Calculated properties

## O2 as a molecular interstitial in an amorphous InGaZnO4 matrix, at a site beside a void where it rests at charge 0 as a triplet O2 molecule, with O bonded to Zn at 2.47 Å, and O bonded to In at 2.52 Å, In at 2.59 Å, Fermi level at the conduction band minimum, against O2 gas
HISS results
remark: a learned potential made the glass; not checked against measurements, and a related check on crystals missed; without dispersion; one site in one model
energy of formation for charge state 0: 1.30 eV
energy of formation for charge state -1: -0.06 eV
energy of formation for charge state -2: -1.22 eV

## CCH2CHC on Ru(0001)
optB88-vdW//rev-vdW-DF2 results
remark: the same calculation in rev-vdW-DF2 missed its lab check
ΔE_f [CH4(g)/H2(g) reference]: 3.32 eV

## atomic Sc adsorbed on Al/Sc-terminated Al3Sc(111) precovered with 10.3 N per nm², 1.16 nm² cell
optB88-vdW//rev-vdW-DF2 results
remark: the same calculation in rev-vdW-DF2 missed its lab check on clean surfaces; the surface itself rearranges; may include a further rebuilding of the surface
E_form relative to bulk Sc: -1.68 eV
adsorption energy penalty vs. the clean surface (positive = weaker binding): -2.13 eV

## self-trapped holes (peroxide, charge state +2) in amorphous In-Zn-O (In:Zn = 2:1), on atoms within a few Å of an O site at the top of the valence band, originally bonded to Zn at 1.89 Å, Zn at 1.90 Å, Zn at 1.94 Å, Zn at 2.02 Å, Fermi level at the conduction band minimum, against the perfect film
HSE06 (relaxed in HSE06) results
remark: a learned potential made the glass; not checked against measurements, and a related check on crystals missed; one site in one model
energy of formation for charge state +2: 2.26 eV

## one N atom replacing one O atom in amorphous In-Ga-Zn oxide (In:Ga:Zn atomic ratio 1:4:1), O site originally coordinated by Ga (1.82 Å), Zn (1.96 Å) and In (2.08 Å), E_F at the CBM, referenced to ½N2 and ½O2
HISS results
remark: a learned potential made the glass; not checked against measurements, and a related check on crystals missed; a single hole may be bound too weakly; one site in one model
energy of formation for charge state 0: 4.55 eV

## a Ga vacancy near the interface of Al2O3 on GaN(0001), 0.8 Å into the GaN from interface 1, the Ga face, (0001), of GaN against Al2O3, at a site bonded to 3 N + 1 O, Fermi level at the VBM of GaN, against α-Ga
HISS results
remark: one site in one model; a hybrid's energy for a metal is a doubtful reference; not checked against measurements
formation energy for a defect charge of -1: 8.98 eV

## Rh(cod)Cp adsorbed on Rh(111) precovered with 5.7 NH per nm², 1.57 nm² cell, cod: 1,5-cyclooctadiene
optB88-vdW//rev-vdW-DF2 results
remark: the same calculation in rev-vdW-DF2 missed its lab check on clean surfaces
formation energy (against Rh(cod)Cp(g)): -1.24 eV

## nitrogen substituting for oxygen in amorphous indium gallium oxide with In:Ga = 1:1, on a threefold O site with Ga (1.88, 1.93 Å) and In (2.17 Å) neighbors in the defect-free host, Fermi energy at the conduction band edge, with respect to ½N2 and ½O2
DD-PBE0 results
remark: a learned potential made the glass; not checked against measurements, and a related check on crystals missed; a single hole may be bound too weakly; one site in one model
energy of formation for charge state 0: 4.98 eV

## interstitial O in non-crystalline In-Ga oxide of metal ratio In:Ga = 2:1, E_F = E_CBM, μ_O = ½E(O2), peroxide site, bond lengths at q = 0: O(1)–Ga 1.88 Å, O(1)–In 2.39 Å, O(2)–Ga 1.90 Å, O(2)–In 2.23 Å
DD-PBE0 results
remark: a learned potential made the glass; not checked against measurements, and a related check on crystals missed; one site in one model
energy of formation for charge state 0: 0.86 eV
energy of formation for charge state -2: -1.34 eV

## hydrogen interstitial defect in amorphous In-Ga-Zn oxide of metal composition In:Ga:Zn = 5:1:6, mean over 5 sites with 3 In around the hydroxyl's O, Fermi level at the conduction band minimum, against ½H2
HSE results
remark: a learned potential made the glass; not checked against measurements
energy of formation for charge state +1: -0.99 eV

## CH2NC on Ni(111)
optB88-vdW//rev-vdW-DF2 results
remark: the same calculation in rev-vdW-DF2 missed its lab check
ΔE_f (vs. CH4(g), NH3(g), H2(g)): 3.07 eV

## SiCl* on Co/Si-terminated CoSi(100)
r²SCAN+rVV10//rev-vdW-DF2 results
remark: the same calculation in rev-vdW-DF2 missed its lab check; the slab's lower magnetic state isn't used
ΔE_f (vs. SiH4(g), HCl(g), H2(g)): -1.51 eV

## SiFCH3* on Ni/Si-terminated NiSi(111)
optB88-vdW//rev-vdW-DF2 results
remark: the same calculation in rev-vdW-DF2 missed its lab check
formation energy w.r.t. CH4(g) + SiH4(g) + HF(g) + H2(g): -1.85 eV

## CH2CHCH2 on Mo(110)
rev-vdW-DF2 results
remark: this method missed its lab check
ΔE_f [CH4(g)/H2(g) reference]: 1.11 eV

## CH3CH(CH3)NCHCHNC(CH)CH3* on Al/Co-terminated CoAl(110)
r²SCAN+rVV10//rev-vdW-DF2 results
remark: the same calculation in rev-vdW-DF2 missed its lab check; the slab's lower magnetic state isn't used
ΔE_f (vs. CH4(g), NH3(g), H2(g)): 7.00 eV

## SiHF on Si-terminated h-MoSi2(10-11)
r²SCAN+rVV10//rev-vdW-DF2 results
remark: the same calculation in rev-vdW-DF2 missed its lab check
ΔE_f (vs. HF(g), SiH4(g), H2(g)): -2.04 eV